First-principles data

Within PBE, ordered Al$_{0.75}$In$_{0.25}$P (P$\bar{4}$3m) is found to have a wavenumber of the lowest-lying optical phonon at the Brillouin zone centre (negative if imaginary) of 97.39 cm-1, a mean electronic dielectric constant ε$_{∞}$ of 8.771, a long-wavelength refractive index n$_{∞}$ averaged over polarisation directions of 2.962 and a signed birefringence (n$_{ε}$ − n$_{ω}$) of 0.000.

Within PBE, Bi$_{2}$PbSnO$_{6}$ (R$\bar{3}$) is found to have a wavenumber of the lowest-lying optical phonon at the Brillouin zone centre (negative if imaginary) of 59.29 cm-1, a mean electronic dielectric constant ε$_{∞}$ of 5.811 and a long-wavelength refractive index n$_{∞}$ averaged over polarisation directions of 2.411.

Within PET-MAD-S 1.6 (machine-learned potential), wurtzite gallium antimonide (+1.12% shear strain between [1-100] and [11-20]) is found to have a wavenumber of the lowest-lying optical phonon at the Brillouin zone centre (negative if imaginary) of 49.93 cm-1.

Within WC, magnesium tin nitride (P3m1) is found to have a wavenumber of the lowest-lying optical phonon at the Brillouin zone centre (negative if imaginary) of 120.9 cm-1.